Computed values

Formula; Space group; System; Theory; Result
Co2 Ir2 Mo3 Ta1; Fmm2; -; DFT-PBEsol; calculated band gap 0.0 eV
Mg3Al2S6; R3; on the lattice of Mg3Al2Se6; DFT-HSE06; "elastic tensor component C33 61.73 GPa; elastic tensor component C44 19.52 GPa; Poisson's ratio (Hill) 0.189; polycrystalline longitudinal sound velocity 5.593 km s⁻¹; transverse elastic wave velocity in the polycrystal 3.465 km s⁻¹; θD from elastic constants 381.6 K"
NiAs-type titanium(II) sulfide; -; -; DFT-r2SCAN; "elastic tensor component C13 104.4 GPa; elastic tensor component C33 306.0 GPa; elastic tensor component C44 165.2 GPa; Poisson's ratio (Hill) 0.241; polycrystalline longitudinal sound velocity 7.708 km s⁻¹; transverse elastic wave velocity in the polycrystal 4.503 km s⁻¹"
cubic perovskite BaNbO3; -; -2% biaxial strain in the (110) plane; DFT-r2SCAN; calculated band gap 0.0 eV
Ni3 Pd1 Pt2; P2/m; -; DFT-r2SCAN; magnetic moment 0.6 μB/atom
Cu2 Lu1 Mg1; Fm-3m; -; DFT-r2SCAN; "electronic density of states near the Fermi level (within about 0.2 eV) 0.609 states/eV per atom; ⟨vF⟩ 5.887 10⁵ m/s; Voigt–Reuss–Hill shear modulus 32.10 GPa; Young's modulus (Voigt–Reuss–Hill average) 85.11 GPa; elastic tensor component C11 116.5 GPa; elastic tensor component C12 63.91 GPa"
Hf1 Mo3 N6 W2; P3m1; -; DFT-HSE06; calculated band gap 0.0 eV
Fe2 Pd7 Pt3; C2/m; on the lattice of Fe2Pt3Ni7; DFT-PBEsol; magnetic moment 0.7 μB/atom